triclinic intermetallic Mo8CuAg in P-1 was studied in r2SCAN meta-GGA, where its cell volume per atom equals 15.5 A^3/atom.